DFT results

1. an O vacancy near the interface of orthorhombic Hf0.5Zr0.5O2(100) on amorphous SiO2, 5.9 Å into the orthorhombic Hf0.5Zr0.5O2 from interface 1, at a site bonded to 1 Hf + 2 Zr: HSE06 hybrid DFT (remark: one site in one model; this method missed its lab check) vertical level above valence band of orthorhombic Hf0.5Zr0.5O2 (charge +2 to +1) 4.81 eV, relaxation energy after the vertical transition from charge +2 to +1 1.17 eV, vertical level above valence band of orthorhombic Hf0.5Zr0.5O2 (charge +1 to +2) 2.43 eV, relaxation energy after the vertical transition from charge +1 to +2 1.21 eV, offset ΔQ of the potential energy minima in the configuration coordinate diagram, +2/+1 3.7 amu^½ Å